DFT results

Calculations on C11H20As2O3 [P1] with MS1 (remark: doubtful: it includes the strain energy of another functional's geometry) yield an energy of formation of -0.27 eV per atom.
Calculations on NpSi2 [C2/c] (+2% equibiaxial strain in (010)) with N12 yield a net moment of 0.00 μB per atom.
With DFT-PBEsol, we obtain for PbCrF6 [I4/m] (remark: without LO-TO splitting) a top optical phonon of 602 cm⁻¹.
With WC, we obtain for NaAlS2 [R-3m] (fixed AgAlS2 cell) a mean electron mass of 0.26 electron masses.